Computed values

Compound	Symmetry	Case	Method	Result
Ti5Ir3	Im-3m	-	mBEEF	electronic density of states near the Fermi level (within about 0.2 eV) 0.954 states/eV per atom
Nb3Ru4Ti	I4/mmm	-	r²SCAN	electronic density of states near the Fermi level (within about 0.2 eV) 0.886 states/eV per atom; Hill-averaged shear modulus G_H 81.98 GPa; Young's modulus (Voigt–Reuss–Hill average) 221.1 GPa; c11 344.2 GPa; c12 198.8 GPa; c13 195.3 GPa
ReFeAl	I4mm	-	GGA-PBEsol	electronic density of states near the Fermi level (within about 0.2 eV) 0.907 states/eV per atom; mean Fermi velocity ⟨v_F⟩ 1.726 10⁵ m/s
hafnium silicon telluride (HfSiTe)	P4/nmm	-	WC	electronic density of states near the Fermi level (within about 0.2 eV) 0.192 states/eV per atom
Hg2ZnS3	P-3m1	-	LDA (VWN)	electronic density of states near the Fermi level (within about 0.2 eV) 0.420 states/eV per atom
Bi2SbS2	C2/m	-	GGA-PBEsol	electronic density of states near the Fermi level (within about 0.2 eV) 0.091 states/eV per atom
Cu4P2BrCl	I-4	-	r²SCAN	electronic density of states near the Fermi level (within about 0.2 eV) 0.386 states/eV per atom
Nb3Ir2PdZnIn2	Amm2	-	GGA-PBEsol	electronic density of states near the Fermi level (within about 0.2 eV) 0.469 states/eV per atom
AuAgPdSn	Ama2	-	vdW-DF-cx	electronic density of states near the Fermi level (within about 0.2 eV) 0.388 states/eV per atom
SrRh2Se6	P-31m	-	GGA-PBEsol	electronic density of states near the Fermi level (within about 0.2 eV) 0.397 states/eV per atom; Hill-averaged shear modulus G_H 23.28 GPa; Young's modulus (Voigt–Reuss–Hill average) 63.43 GPa; c11 118.8 GPa; c12 74.12 GPa; c13 52.76 GPa
ScZrBi	I4/mmm	-4.5% biaxial strain parallel to (110)	revTPSS	electronic density of states near the Fermi level (within about 0.2 eV) 0.990 states/eV per atom
W2CoNi2Si4	P3m1	-	vdW-DF-cx	electronic density of states near the Fermi level (within about 0.2 eV) 0.331 states/eV per atom
Ti6O	P-31m	-	LDA	electronic density of states near the Fermi level (within about 0.2 eV) 0.780 states/eV per atom
MnPt4CoNi3	Imm2	-	HSE06	electronic density of states near the Fermi level (within about 0.2 eV) 0.418 states/eV per atom; spin polarization around the Fermi energy -10.67 %; largest on-site spin moment 4.093 μ_B
WNi3	P63/mmc	-	r²SCAN	electronic density of states near the Fermi level (within about 0.2 eV) 0.916 states/eV per atom
Pb3Se4	C2/m	-	GGA-PBEsol	electronic density of states near the Fermi level (within about 0.2 eV) 0.500 states/eV per atom